First-principles data

PBE gives the (100) surface of stishovite (SiO2) (P42/mnm) (14.8 Å film) a surface energy per unit area of 0.98 J/m². Experiment gives SiO2 (phase not stated) a mean surface energy of 0.287 J/m². PBEsol predicts that the (11$\bar{2}$0) surface plane of ZrMoN$_2$ (No. 187) (4.4 Å film) has a surface energy per unit area of 2.47 J/m². PBEsol gives the (11$\bar{2}$0) surface plane of melonite (NiTe$_2$) (9.6 Å film) a surface energy per unit area of 0.72 J/m². PET-OMAD-S (machine-learned potential) gives the (111) surface plane of cuprite (Cu$_2$O) (12.5 Å film) a surface energy per unit area of 0.85 J/m². PET-OMAD-S (machine-learned potential) predicts that the (11$\bar{2}$0) surface plane of InAlPSb (No. 156) (6.5 Å film) has a surface energy per unit area of 0.58 J/m². PBEsol predicts that the (100) surface plane of trirutile MgBi$_2$O$_6$ (4.9 Å film) has a surface energy per unit area of 1.05 J/m². PET-OMAD-S (machine-learned potential) predicts that the (010) surface plane of HfWO$_4$ (No. 65) (6.9 Å film) has a surface energy per unit area of 1.04 J/m². SevenNet-l3i5+D3(BJ) (machine-learned potential) predicts that the (10$\bar{1}$0) surface plane of wurtzite AlP (13.4 Å film) has a surface energy per unit area of 1.05 J/m². PBE gives the (010) surface plane of Zr$_2$NiP (No. 11) (7.3 Å film) a surface energy per unit area of 1.97 J/m². MACE-MPA-0 (machine-learned potential) gives the (110) surface plane of NbFeCoSi (No. 216) (4.1 Å film) a surface energy per unit area of 1.77 J/m². PBEsol predicts that the (001) surface plane of bcc In (13.3 Å film) (remark: doubtful: it includes the strain energy of another functional's geometry) has a surface energy per unit area of 0.58 J/m². Experimentally, In (I4/mmm) has a mean surface energy of 0.63 J/m² (generally measured just below the melting point). PBEsol predicts that the (11-20) surface of O3-type NaCrS2 (R-3m) (7.1 Å film) has a surface energy per unit area of 0.88 J/m². PBEsol gives the (110) surface plane of HfSiO$_4$ (No. 216) (11.7 Å film) a surface energy per unit area of 1.58 J/m². PBE gives the (11$\bar{2}$0) surface plane of ScInN$_2$ (No. 166) (9.8 Å film) (remark: doubtful: it includes the strain energy of another functional's geometry) a surface energy per unit area of 1.90 J/m². PBE predicts that the (001) surface plane of MgO (6.2 Å film) (remark: doubtful: it includes the strain energy of another functional's geometry) has a surface energy per unit area of 0.76 J/m². Measurements on it find a surface energy of 1.2 J/m² ((001) face, extrapolated to 0 K). SCAN gives the (010) surface of PbSO3 (P21/m) (10.6 Å film) (remark: doubtful: it includes the strain energy of another functional's geometry) a surface energy per unit area of 0.43 J/m². PET-OMAD-S (machine-learned potential) predicts that the (010) surface plane of NbPt$_2$ (No. 71) (5.9 Å film) has a surface energy per unit area of 2.83 J/m². r²SCAN+rVV10 predicts that the (010) surface plane of GeZrO$_4$ (No. 65) (13.4 Å film) (remark: doubtful: it includes the strain energy of another functional's geometry) has a surface energy per unit area of 1.42 J/m². PBE gives the (100) surface plane of Si$_3$C$_2$Ge (No. 119) (6.5 Å film) (remark: doubtful: it includes the strain energy of another functional's geometry) a surface energy per unit area of 1.21 J/m². PBE predicts that the (11$\bar{2}$0) surface plane of MgZn$_4$S$_5$ (No. 160) (3.9 Å film) has a surface energy per unit area of 0.33 J/m². PBEsol gives the (11$\bar{2}$0) surface plane of PbSn (No. 166) (5.1 Å film) a surface energy per unit area of 0.44 J/m². PW91 gives the (100) surface of MnP-type IrSi (Pnma) (16.7 Å film) (remark: doubtful: it includes the strain energy of another functional's geometry) a surface energy per unit area of 2.45 J/m². rev-vdW-DF2 gives the (001) surface plane of Ti$_2$Pd$_3$ (No. 63) (6.9 Å film) (remark: doubtful: it includes the strain energy of another functional's geometry) a surface energy per unit area of 1.83 J/m². PET-MAD-S 1.6 (machine-learned potential) gives the (100) surface plane of Pd$_2$SnGe (No. 31) (3.6 Å film) a surface energy per unit area of 0.90 J/m². r2SCAN gives the (110) surface plane of HfTiN$_2$ (No. 123) (6.5 Å film) (remark: doubtful: it includes the strain energy of another functional's geometry) a surface energy per unit area of 1.51 J/m². MACE-MPA-0 (machine-learned potential) predicts that the (110) surface plane of Ge$_2$N$_2$O (No. 44) (8.8 Å film) has a surface energy per unit area of 1.54 J/m². SevenNet-l3i5 (machine-learned potential) gives the (100) surface of SnGeO4 (P-421m) (6.9 Å film) a surface energy per unit area of 0.85 J/m². PET-OMat-S (machine-learned potential) predicts that the (11-20) surface of Cd3Se2Te (P3m1) (4.4 Å film) has a surface energy per unit area of 0.18 J/m². r²SCAN+rVV10 gives the (001) surface plane of TiIrSi$_2$ (No. 11) (6.0 Å film) (remark: doubtful: it includes the strain energy of another functional's geometry) a surface energy per unit area of 2.23 J/m². PBE predicts that the (010) surface of marcasite-type FeSe2 (Pnnm) (11.6 Å film) (remark: doubtful) has a surface energy per unit area of 0.94 J/m². RPBE gives the (110) surface plane of IrCoAl$_2$ (No. 225) (16.5 Å film) (remark: doubtful: it includes the strain energy of another functional's geometry) a surface energy per unit area of 1.69 J/m². PBEsol predicts that the (010) surface plane of HfZrCN (No. 11) (8.1 Å film) has a surface energy per unit area of 3.33 J/m².